Task: estimate the HSE06 ΔSCF on r2SCAN+rVV10 geometries result for a surface Si atom (bonded to 4 O, and to N of the adsorbate; 1.5 Å below the adsorbate-free surface's top heavy atom) beside intact adsorbed trisilylamine on amorphous SiO2 after drying, with 1.4 free OH/nm² and exposed, strained Si centers (surface coverage 0.69 nm⁻²) (remark: its lab check passed, but had no case like this; one small patch, and a learned potential made the glass; the surface is metastable, as it has a lower form; at best metastable, as a reacted form is lower).
Answer: Si 2p3/2 core ionization energy (relative to the vacuum level of the surface with no adsorbate, calibrated using one experimental peak) 109.34 eV and Si 2p3/2 binding energy shift relative to the substrate peak 0.49 eV